Computed values

Task: estimate the B3LYP-D4/C-PCM result for the first transition state in the aqueous cleavage of the Hf-N bond of HfF3-NH2 (a cluster model of the oxidised surface of a nitride of Hf) by F⁻ (3 further explicit waters, etchant at 1 mol/L, a path on which the metal first binds the new group; at this point: Hf-F forms).
Answer: Hf-N distance (bond to the leaving group) 2.367 Å, magnitude of the imaginary frequency 128 cm-1, Hf-F distance (forming bond) 2.848 Å and angle between the forming bond and the bond to the leaving group 64 degrees